First-principles data

1. CaLa₈Ru₂₇Si₁₇C (Amm2), element: Ru: r²SCAN, calibrated isomer shift of ⁹⁹Ru -0.39 mm/s
2. LaCuSb2 (P4/nmm): r2SCAN formation energy -0.69 eV/atom